| Crystal | Space group | Functional | Result |
|---|---|---|---|
| Ba2CdReO6 | Fm-3m | r²SCAN | crystal density 7.66 g/cm3; decomposition energy (negative if stable) -15 meV per atom; cohesive energy 5.31 eV per atom |
| tetragonal Sr2NiNbO6 | I4/m | r²SCAN | crystal density 5.86 g/cm3; decomposition energy (negative if stable) 3 meV per atom; cohesive energy 5.86 eV per atom; Fermi-level density of states 0.10 per eV per atom |
| tetragonal LiCu3O3 | P4/nmm | r²SCAN | crystal density 5.88 g/cm3; decomposition energy (negative if stable) 40 meV per atom; cohesive energy 4.08 eV per atom; Fermi-level density of states 0.17 per eV per atom |
| monoclinic Ti3O4F4 | C2 | r2SCAN+rVV10 | crystal density 3.77 g/cm3; cohesive energy 6.19 eV per atom |